Calculations on BiSbBr6 in C2, No. 5 with r²SCAN+rVV10 yield an E_f of -0.73 eV atom⁻¹.
With r²SCAN with HSE06 band edges, we obtain for antisite Ga on the Sc sublattice in orthorhombic GaScSr2O5 (defect formation energy minimized over growth conditions) an E_f(q = +2, EF = E_VBM) of -0.03 eV, an E_f(q = +1, EF = E_VBM) of -0.59 eV and an E_f(q = 0, EF = E_VBM) of 0.02 eV.
With DFT-HSE06, we obtain for the vacancy-Te pair (Vac_As–Te_As) in AlAs (aluminium arsenide) (remark: Te_As–v_As can rearrange into a lower defect) a binding energy Eb (> 0 is attractive) for Fermi energy at the valence band edge of -0.74 eV, a binding energy Eb (> 0 is attractive) for Fermi energy at mid-gap of 0.17 eV and a binding energy Eb (> 0 is attractive) for neutral pair from neutral constituents of 1.54 eV.
Calculations on the La3SbSe6(021) surface in Cmc2_1, No. 36 (top layer 2 Se, then La and, on the other side, top layer Se, then Sb) with r²SCAN+rVV10 yield a surface energy averaged over both terminations of 0.47 J/m² and an isotropic part of the mean tensile surface stress of 0.5 N/m.